Simulation summary

orthorhombic Cd2ZnS3(010) surface in Pmn21, No. 31, 12.1 Å thick film
functional: r²SCAN+D4
electron affinity: 4.0 eV

rhombohedral InGa2BAs4 in R3m, No. 160
functional: GGA-PBEsol
elastic Debye temperature: 319.6 K

ZrO2I2 in P-1
functional: LDA
remark: doubtful
mean electron mass: 2.13 m_e

monoclinic LaAg8Cu4 in C2/m, No. 12, Pd_Ag center (14-fold site), substitution level 1/16
functional: GGA-PBEsol
substitution energy: -0.5 eV

tetragonal La3Cu2(101) surface in I4/mmm, No. 139, 10.7 Å thick film
functional: MACE-MPA-0 (machine-learned potential)
surface energy: 0.8 J/m2

orthorhombic Mn2Fe4CoPd5 in Pmm2, No. 25
functional: HSE06
remark: not the ground state
calculated band gap: 0.0 eV

monoclinic Li2LaYTe4 in P2/m, No. 10, neutral Li_Y center, 32 atoms per supercell, pure elements as reference
functional: GGA-PBEsol
defect formation energy: 3.7 eV

tetragonal Sr2ZrS2Te2 in I4/mmm, No. 139
functional: BLYP
remark: doubtful: the gap is so narrow that the bands may be crossed or inverted
calculated band gap: 0.0 eV

hexagonal IrNi5 in P-62m, No. 189, neutral Ni_Ir center, supercell of 36 atoms, under iridium-rich conditions
functional: PET-OMat-S (machine-learned potential)
defect formation energy: 0.2 eV

K4InBr5 in I4/m, (001) surface, 13.1 Å film
functional: HSE06
ionization energy: 5.5 eV

tetragonal Y2PtNiC in P4/mmm, No. 123, neutral V_Ni center, 30 atoms per supercell, pure elements as reference
functional: GGA-PBEsol
defect formation energy: 3.2 eV

tetragonal LaCoNiP2(100) surface in I-4m2, No. 119, 5.7 Å thick film
functional: HSE12
density of states within about 0.2 eV of the Fermi level: 0.205 states/eV per atom
spin polarisation near the Fermi level: 45.95 %

cubic CrMnFeGa in F-43m, No. 216, Cu_Mn center, substitution level 1/8
functional: r²SCAN
remark: doubtful: it includes the strain energy of another functional's geometry
substitution energy: 0.4 eV

tetragonal HfRuPdGa(100) surface in I-4m2, No. 119, 10.5 Å thick film
functional: PET-OMAD-S (machine-learned potential)
surface energy: 1.8 J/m2

rhombohedral HfTi3C2N2 in R-3m, No. 166
functional: PBEsol+DMFT
largest lasting moment of a d shell in the paramagnet: 0.108 μB
largest instantaneous moment of a d shell: 1.470 μB

monoclinic K2CaSn2S4(100) surface in C2/m, No. 12, 6.5 Å thick film
functional: r²SCAN
surface energy: 0.3 J/m2

orthorhombic Rh2Ni3 in Immm, No. 71
functional: PET-OMat-S (machine-learned potential)
energy of formation: 0.0 eV/atom

HfZr5TiN7 in Cm, P substituting for N (site 2 of 7), 1 in 21
functional: r²SCAN
density of states within about 0.4 eV of the Fermi level: 0.344 states/eV per atom

orthorhombic PbO2 in Pnma, No. 62
functional: rVV10
remark: doubtful: the average over energy may be far from the value at the Fermi level itself, and can even change the other way
density of states within about 0.4 eV of the Fermi level: 0.553 states/eV per atom

rhombohedral RbK2SbBr6 in R3, No. 146, I_Br center (site 2 of 2), substitution level 1/18
functional: LDA
calculated widest gap near the Fermi level: 3.004 eV
calculated gap between filled and empty levels: 3.004 eV

monoclinic CuIrS2 in P2/m, No. 10
functional: r²SCAN
energy of formation: -0.4 eV/atom

tetragonal Y2Pd3ZnSi4 in P-4m2, No. 115, Fe_Pd center (5-fold site), substitution level 1/12
functional: r²SCAN
density of states within about 0.4 eV of the Fermi level: 0.329 states/eV per atom

orthorhombic Rb2PdSSe(100) surface in Imm2, No. 44, 7.4 Å thick film
functional: PET-OMAD-S (machine-learned potential)
surface energy: 0.7 J/m2

trigonal HgSbP(11-20) surface in P3m1, No. 156, 7.7 Å thick film
functional: N12-SX
remark: doubtful: this k-mesh is coarse for a metal
ionization energy: 4.5 eV

hexagonal UAu2(10-10) surface in P6/mmm, No. 191, 4.1 Å thick film
functional: rVV10
remark: not the ground state
calculated band gap: 0.0 eV

rhombohedral SnP in R-3m, No. 166
functional: r²SCAN+D3(BJ)
lattice constant a: 3.920 Å
lattice constant c: 24.12 Å
density: 4.647 g/cm³
mean distance to the nearest neighbour: 2.531 Å
mean distance from Sn to its 4 nearest neighbours: 2.609 Å
measured: SnP (hexagonal): density = 4.98 g/cm³ (298 K)

tetragonal Ba3Ir4In4 in I-42m, No. 121
functional: r²SCAN
lattice constant a: 8.291 Å
lattice constant c: 8.291 Å

orthorhombic Ga4As3Sb in Pmm2, No. 25, neutral V_As center (site 1 of 2), calculated in a cell of 32 atoms
functional: HSE06
calculated widest gap near the Fermi level: 0.509 eV
calculated gap between filled and empty levels: 0.000 eV
measured: GaAs0.75Sb0.25 (alloy, F-43m): band gap = 1.08 eV (film, 300 K, photoemission)

CrIr3 in P63/mmc, neutral Cr vacancy, 24-atom cell
functional: PBEsol+DMFT
largest lasting moment of a d shell in the paramagnet: 0.360 μB
largest instantaneous moment of a d shell: 2.072 μB

orthorhombic SnClBr in Pnma, No. 62, neutral Br_Cl center, 24 atoms per supercell, pure elements as reference
functional: rVV10
defect formation energy: 0.4 eV

tetragonal LaAu2In2(100) surface in I4/mmm, No. 139, 8.7 Å thick film
functional: r²SCAN
mean distance to the nearest neighbour: 2.852 Å
distance between the film's outermost nuclei: 7.134 Å
shortest distance between two atoms: 2.738 Å

CsRbPtC2 in P3m1, (11-20) surface, 8.2 Å film
functional: HSE06
ionization energy: 2.6 eV